Calculated properties

Compound & Symmetry & Theory & Remark & Calculated blueshift of the absorption onset from the bandgap [eV] & Direct-transition absorption onset at α = 10 × 10⁴ cm⁻¹ [eV] & α at 589 nm (direct transitions only) [per μm] & η_max of an ideal 0.5 μm thick solar cell (direct transitions only) [%] \\
\hline
Er3BeCrS7 & P6_3 & r2SCAN shifted to the HSE06 gap & 4f levels left out & 0.03 & 3.16 & 0.00 & 19.2 \\
Y2Ag3ScS6 & C2/m & r2SCAN shifted to the HSE06 gap & - & 0.46 & 3.54 & 0.00 & 4.0 \\
CaPaUS6 & P-31c & r2SCAN+rVV10 shifted to the HSE06 gap & - & 0.46 & 3.28 & 0.00 & 7.9 \\
K4Pb9 & P2_1/m & r2SCAN shifted to the HSE06 gap & - & 0.15 & 1.06 & 57 & 13.2 \\
KCoRhSe3 & P2_1/m & r2SCAN shifted to the HSE06 gap & - & 0.21 & 1.99 & 16 & 20.8 \\
Ca3PbTe4 & Cmmm & r2SCAN shifted to the HSE06 gap+SOC & - & 0.06 & 2.58 & 0.00 & 14.6 \\
C13H8CuN4O6 & P-1 & r2SCAN+rVV10 shifted to the HSE06 gap & - & 0.26 & 2.46 & 0.00 & 13.9 \\
LiTl2Np3O12 & R-3m & r2SCAN shifted to the HSE06 gap & - & 0.51 & 3.22 & 0.00 & 3.8 \\
Cs2PbPuO6 & C2/m & r2SCAN shifted to the HSE06 gap & - & 0.04 & 2.61 & 8.4 & 27.6 \\
CuInZrSe3 & P2_1/m & r2SCAN shifted to the HSE06 gap & - & 0.43 & 2.29 & 6.5 & 18.4 \\
NdPSe4 & P-1 & r2SCAN+rVV10 shifted to the HSE06 gap & 4f levels left out & 0.46 & 3.09 & 0.41 & 13.6 \\
Ag2AtF·H2O & P21 & r2SCAN shifted to the HSE06 gap+SOC & - & 0.01 & 2.04 & 12 & 31.7 \\
C6H4Cl2N2NiO & P2/c & r2SCAN+rVV10 shifted to the HSE06 gap & - & 0.40 & 3.58 & 0.00 & 5.3 \\
Hf2FePdBi2 & I-42d & r2SCAN shifted to the HSE06 gap & - & 0.18 & 1.77 & 37 & 27.8 \\
TiV2O6 & Cm & r2SCAN+U shifted to the HSE06 gap & - & 0.11 & 2.90 & 0.00 & 7.4 \\
KAtO3 & R3m & r2SCAN shifted to the HSE06 gap & - & 0.02 & 2.87 & 0.96 & 20.0 \\